BeCdSi2P4 (I-4)
functional: r2SCAN+rVV10
shear modulus G: 56 GPa
E: 139 GPa

Fe2Co2Ge (R-3m)
functional: DFT (r2SCAN)
net spin moment: 1.63 μB/atom

BaPd3Sb2 (C2/m)
functional: r2SCAN+rVV10, from the optical spectrum
conduction-electron plasma energy: 3.10 eV

zinc aluminate spinel
functional: Boltzmann equation in the hybrid HSE06
κC/(κP + κC) at room temperature (phonon BTE, HSE06): 3.33 %
anisotropy factor κ_lat(max)/κ_lat(min) at room temperature from the BTE with the HSE06 hybrid functional: 1.00
HSE06 Boltzmann-transport lattice thermal conductivity κl along the poorest-conducting direction at room temperature: 29.45 W/m-K
mode-averaged relative phonon linewidth ⟨Γ/ω⟩ (HSE06 + BTE, 300 K): 0.82 %
HSE06 lattice thermal conductivity κ_lat at room temperature, averaged over x, y and z: 29.5 W/m-K
experimental value: thermal conductivity = 27.3 W/(m K) (ceramic, 97.0% dense, xenon flash)

Mg3In2S6 (R3)
functional: evGW0
theoretical VBM–CBM gap: 3.61 eV

LaPt3Si (P4mm)
functional: isotropic Eliashberg theory in r2SCAN
superconducting critical temperature Tc (isotropic Migdal–Eliashberg, r2SCAN): 1.6 K
experimental value: superconducting temperature = 0.6 K

MoSeS (P-3m1)
functional: r2SCAN+D4
crystallographic density Dx: 5.83 g cm⁻³
energy relative to competing phases: 16 meV per atom

Li2Co3NbO8 (P63mc)
functional: r2SCAN+U
theoretical direct gap Eg^dir: 2.34 eV

BaV3O8 (P21/m)
functional: Boltzmann equation in r2SCAN+U
remark: without scattering by spins
κL,max/κL,min at room temperature from the r²SCAN+U phonon BTE: 2.27
smallest principal value of the lattice thermal conductivity tensor at room temperature from the Boltzmann transport equation with r²SCAN+U: 0.87 W/m-K
average lattice thermal conductivity at room temperature (r2SCAN+U): 1.38 W/m-K

Fe2WO6 (Pbcn)
functional: r2SCAN+U
crystallographic density Dx: 6.82 g cm⁻³
energy relative to competing phases: 10 meV per atom

Au4GeO4 (P42/n)
functional: DFT (r2SCAN)
crystallographic density Dx: 10.86 g cm⁻³
energy relative to competing phases: 190 meV per atom
cohesive energy of the solid: 3.68 eV atom⁻¹

PtCdBi (F-43m)
functional: r2SCAN+rVV10
theoretical VBM–CBM gap: 0.00 eV